Computed values

formula & space group & system & theory & remark & surface energy [J/m^2] & observed \\
\hline
tetragonal Mo7Ti & P4/mmm & (1 0 2) slab & DFT (r2SCAN) & - & 3.13 & - \\
rhombohedral MgNi16Sr2 & R3m & (10-11) slab & DFT (r2SCAN) & - & 1.49 & - \\
pyrochlore calcium pyroniobate & - & (1 1 0) slab & DFT (r2SCAN) & - & 1.43 & - \\
Ti2GaGe3 & C222 & (110) surface & DFT (r2SCAN) & - & 1.52 & - \\
Heusler Fe2SiV & - & (1 1 0) slab & DFT (r2SCAN) & - & 2.39 & - \\
rhombohedral CN3Y8 & R-3m & (01-12) slab & DFT (r2SCAN) & - & 1.01 & - \\
Hf3SnO8 & P1 & (111) surface & DFT (r2SCAN) & - & 1.48 & - \\
orthorhombic BaHg6K & Amm2 & (0 3 1) slab & DFT (r2SCAN) & - & 0.33 & - \\
tetragonal Cu3FeS4 & I-42m & (1 1 2) slab & DFT (r2SCAN) & - & 0.56 & - \\
tetragonal MoNb2 & I4/mmm & (1 1 0) slab & DFT (r2SCAN) & - & 2.53 & - \\
hexagonal FeGaMn & P63/mmc & (11-23) slab & DFT (r2SCAN) & - & 1.68 & - \\
rhombohedral Al2C3Nb5 & R-3m & (10-11) slab & DFT (r2SCAN) & - & 2.41 & - \\
NbMn2Ni9 & P4/mmm & (112) surface & DFT (r2SCAN) & - & 2.39 & - \\
simple cubic barium bismuthate & - & (1 1 0) slab & DFT (r2SCAN) & - & 0.51 & - \\
rhombohedral Cs2HfO12Te3 & R-3m & (10-11) slab & DFT (r2SCAN) & - & 1.10 & - \\
tetragonal BHf5N4 & I4/m & (0 0 1) slab & DFT (r2SCAN) & - & 1.75 & - \\
orthorhombic CaCd2 & Imma & (0 3 1) slab & DFT (r2SCAN) & - & 0.74 & - \\
hexagonal Ge3Sc5 & P63/mcm & (0001) slab & DFT (r2SCAN) & - & 1.36 & - \\
cubic S3SeZn4 & P-43m & (3 3 1) slab & DFT (r2SCAN) & - & 0.68 & - \\
zinc-blende gallium arsenide & - & (1 1 0) slab & r2SCAN+rVV10 & - & 0.86 & surface energy = 0.73 J/m² (single crystal, (110) face, indentation bend fracture) \\
rhombohedral Ca3Lu4O9 & R32 & (0001) slab & DFT (r2SCAN) & - & 1.36 & - \\
Fe8Co2Ga & C2/m & (010) surface & DFT (r2SCAN) & - & 2.43 & - \\
monoclinic Hf2N2Ti & C2/m & (2 0 1) slab & DFT (r2SCAN) & - & 2.05 & - \\
Y2Ga7 & C2/m & (001) surface & DFT (r2SCAN) & - & 0.79 & - \\
cubic Fe13Ge3 & Pm-3m & (2 2 1) slab & DFT (r2SCAN) & - & 2.11 & - \\
hexagonal Ga3Lu5 & P63/mcm & (0001) slab & DFT (r2SCAN) & - & 1.22 & - \\
monoclinic BHf2N4Ti3 & C2/m & (1 0 -3) slab & DFT (r2SCAN) & - & 1.62 & - \\
pyrochlore bismuth platinate & - & (1 1 0) slab & DFT (r2SCAN) & may be polar & 1.00 & - \\
SrCu2S2 & I41/amd & (103) surface & DFT (r2SCAN) & - & 0.52 & - \\
GaAl2N3 & Cm & (101) surface & r2SCAN+rVV10 & - & 2.44 & - \\
Zr3GaN & Cmcm & (011) surface & DFT (r2SCAN) & - & 1.93 & - \\
L12 AlCu3 & - & (2 2 1) slab & DFT (r2SCAN) & - & 1.67 & - \\